First-principles data

formula, space group, case, functional, remark, highest optical phonon frequency at Γ [cm^-1]
RbBrCl2, #166, -, PBEsol, without LO-TO splitting, 276
C8H12O4, #2, at 6 GPa, PET-OMat-S+D3(BJ) (machine-learned potential), without LO-TO splitting, 3453
CaLa2RhO6, #148, -, PBEsol, without LO-TO splitting, 654
Rb2FeSe2, #72, -, PBEsol, without LO-TO splitting, 239
Ir4Cd3Si, #139, -, PBEsol, without LO-TO splitting, 264
Mn2CoAl3, #123, -, PET-OMat-S (machine-learned potential), without LO-TO splitting, 365
HfZr2CrC4, #12, -, MACE-MPA-0 (machine-learned potential), without LO-TO splitting, 678
Sc2MnRu3, #164, -, PET-OMat-S (machine-learned potential), without LO-TO splitting, 276
MnAl2GeO6, R3, -, MACE-MPA-0 (machine-learned potential), without LO-TO splitting, 691
Ti3CoBi, #11, -, PET-OMat-S (machine-learned potential), without LO-TO splitting, 291
K2CaHfSe4, #10, -, PET-MAD-S 1.6 (machine-learned potential), without LO-TO splitting, 231
TiV15, #221, -, PBEsol, without LO-TO splitting, 265
CoMnNi4, #6, -, PET-OMat-S (machine-learned potential), without LO-TO splitting, 289
C30H32N2O2, #2, at 4 GPa, PET-MAD-S 1.6+D3(BJ) (machine-learned potential), without LO-TO splitting, 3220
HfTaCoSi2, #119, -, LDA, doubtful; without LO-TO splitting, 532
TiFe3Al2, #123, -, EAM (force field), without LO-TO splitting, 268
SrAu2In2, #129, -, MACE-MPA-0 (machine-learned potential), without LO-TO splitting, 144
TiCo4Pt, #216, -, LDA, without LO-TO splitting, 400
Hf6CN2, #162, -, PBEsol, without LO-TO splitting, 606
CaPt2AlSi, #129, -, PBEsol, without LO-TO splitting, 367
BeAg2VSe4, I-4, -, MACE-MPA-0 (machine-learned potential), without LO-TO splitting, 393
CrAsSiO, Pmma, -, PET-OMat-S (machine-learned potential), without LO-TO splitting, 461
AuGaSe2, #166, -, rev-vdW-DF2, without LO-TO splitting, 254
TiMo2Mn, F-43m, -, PET-OMat-S (machine-learned potential), without LO-TO splitting, 276